DFT results

tetragonal ZnRu4Hf5 (space group P4/mmm) by HSE06 -> density of states within about 0.2 eV of the Fermi level 0.122 states/eV per atom
monoclinic HfSn2F8 (space group C2/m), 2D sheet, 1 layer by WC (remark: doubtful) -> hole mass (harmonic mean over directions) 1.775 m_e
monoclinic Cd6SSe4Te (space group C2), (100) face, 19.4 Å film by SCAN+rVV10 -> electron affinity 4.59 eV
beta-silver aluminum oxide, Cu_{Ag} defect, 1 in 8 by HSE06 -> lattice constant a 5.474 Å, lattice constant b 6.996 Å, lattice constant c 5.332 Å, change in volume per atom -0.670 %
Sr6ZrO8 (space group Fm-3m) by SevenNet-l3i5 (machine-learned potential) -> shear modulus (Hill average) 53.14 GPa, Young's modulus (Hill average) 132.6 GPa, elastic constant C11 159.2 GPa, elastic constant C12 51.82 GPa, elastic constant C44 52.76 GPa, Poisson's ratio (Hill average) 0.248
tetragonal YB2C2 (space group P4/mbm), V_{Y}^× defect, 40-atom cell, from the pure elements by r²SCAN -> formation energy 3.20 eV
trigonal Th2N2S (space group P-3m1), (11-20) face, 4.0 Å film by r²SCAN -> ionization potential 3.98 eV
tetragonal Zn4YSr3 (space group P4/mmm) by PET-MAD-S 1.6 (machine-learned potential) -> elastic constant C44 25.29 GPa, Poisson's ratio (Hill average) 0.226, longitudinal speed of sound in a polycrystal 3.677 km/s, transverse speed of sound in a polycrystal 2.187 km/s, elastic Debye temperature 239.7 K
Hf4Fe (space group I4/m) by PET-OMat-S (machine-learned potential) -> formation energy -0.07 eV per atom
hexagonal Ir3Zr5 (space group P63/mcm) by HSE06 -> density of states within about 0.4 eV of the Fermi level 0.693 states/eV per atom
triclinic Ag8InTe6 (space group P1), close pair by PET-OMAD-S (machine-learned potential) (remark: doubtful: the cells may differ in a second way, such as a distortion that only some of them made, so their differences needn't come from the stated change) -> interaction energy of the pair (negative for attraction) -0.136 eV
Ti3Ni4 (space group R-3), Y substituting for Ti, 1 in 12 by r²SCAN -> density of states within about 0.4 eV of the Fermi level 0.755 states/eV per atom
monoclinic SnGe2SiO8 (space group P2/m), Ga_{Ge} defect, 1 in 8 by r²SCAN -> lattice constant a 4.425 Å, lattice constant b 2.915 Å, lattice constant c 8.970 Å, mean distance from the doped site to its 6 nearest neighbours 1.959 Å, change in volume per atom 0.703 %
elemental gallium, (010)-oriented film, about 12 Å thick, with Al for the outermost Ga by optPBE-vdW -> work function 4.39 eV
trigonal V2MnBaK2O8 (space group P-3m1) by v2-sregTM -> largest spin moment on one atom 4.422 μB
rhombohedral Ga2Cu9Sc (space group R-3m), In_{Ga} defect, 1 in 8 by GAM -> density of states within about 0.4 eV of the Fermi level 0.464 states/eV per atom